monoclinic TiY2K3S6 [C2/m]; r2SCAN; energy above hull (E_hull): 41 meV per atom; atomization energy per atom: 4.73 eV/atom; calculated density: 3.03 g/cm³
orthorhombic CaBaGe4 [Immm]; r2SCAN; absorption cross section per unit volume of a small sphere in water from 400 to 700 nm: 13 μm²/μm³; absorption cross section per unit volume of a small sphere in water from 700 to 1350 nm: 11 μm²/μm³
monoclinic In3Ni2Y2 [C2/m]; r2SCAN; Vzz(Y): -3.31 ×10²¹ V/m²; η of the EFG at Y: 0.99; Vzz(Ni): 2.02 ×10²¹ V/m²; η of the EFG at Ni: 0.16; Ni NQCC (absolute value): 7.91 MHz; highest NQR transition frequency for Ni: 3.97 MHz
monoclinic Sn3Cu2Ca2 [C2/m]; r2SCAN; formation energy: -0.33 eV/atom
tetragonal InPd2Er2 [P4/mbm]; r2SCAN; partial DOS of Er 5d states at EF per eV and Er atom: 0.55; partial DOS of Pd 4d states at EF per eV and Pd atom: 0.11; partial DOS of In 5s states at EF per eV and In atom: 0.035; partial DOS of In 5p states at EF per eV and In atom: 0.55
tetragonal Au2MnMg [P4/mmm]; r2SCAN; resistivity × MFP, worst axis: 12.5 ×10⁻¹⁶ Ω m²
tetragonal Ti2Sc2CSb2 [I4/mmm]; r2SCAN; electron occupation of the 5s subshell per antimony atom: 1.6; occupied Sb 5s band centre relative to EF: -10.28 eV; electron occupation of the 5p subshell per antimony atom: 3.9; occupied Sb 5p band centre relative to EF: -3.56 eV
tetragonal La5P4O [I4]; r²SCAN+rVV10; volume per atom: 25.8 Å³ per atom